DFT results

Crystal; Space group; Theory; Result
Ni2RhSb6; P-31m, trigonal; r2SCAN; calculated electronic band gap 0.00 eV
Au3GaAl; Pmmn; r2SCAN; "unscreened Drude plasma frequency ħω_p 6.43 eV; smallest eigenvalue of the unscreened plasma frequency tensor 5.53 eV; energy of the lowest-lying plasmon 13.52 eV; plasmonic quality factor −ε1/ε2 at 633 nm 0.64; opaque-surface solar absorptance α_sol 28 %; visible light transmittance of a 10 nm film 19 %"
Ru(CO)6(BF4)2; I4/m, tetragonal; r²SCAN with spin–orbit coupling; r2SCAN gap with SOC 5.75 eV
Ti3CuGa3; C2/m, monoclinic; r2SCAN; "closest Cu–Ga contact distance 2.40 Å; smallest gallium–gallium separation d_min 2.50 Å; closest Ti–Ga contact distance 2.65 Å; closest Ti–Cu contact distance 2.68 Å"